Formula, Case, Functional, Sn 5p contribution to the orbital occupied by the extra electron in the fragmented anion [%], Cl 3p contribution to the orbital occupied by the extra electron in the fragmented anion [%], √⟨r²⟩ for the orbital holding the added electron in the fragmented anion [Å]
gaseous SnCl2(C2H4), name: dichloro(ethylene)tin, ωB97M-V//ωB97X-D3(BJ), 88, 10, 2.1